First-principles data

We ran r²SCAN shifted to the HSE06 gap + SOC on α-BeI2 [Ibam] and found that its static refractive index n(0) is 1.99, its clamped-ion dielectric permittivity ε(∞) is 3.95, its index of refraction n for 589 nm light is 2.04, its optical anisotropy Δn in the long-wavelength limit is 0.075, its optical birefringence at 589 nm is 0.083 and its Abbe no. is 27. When it is measured, the refractive index is 1.952 (orthorhombic, at 589 nm, least principal value). When augelite (Al2(PO4)(OH)3) is calculated with DFT (r2SCAN), the average Bader volume per Al atom is 3.3 Å3, the average Bader volume per H atom is 1.7 Å3, the average Bader volume per P atom is 2.7 Å3 and the average Bader volume per O atom is 15.6 Å3.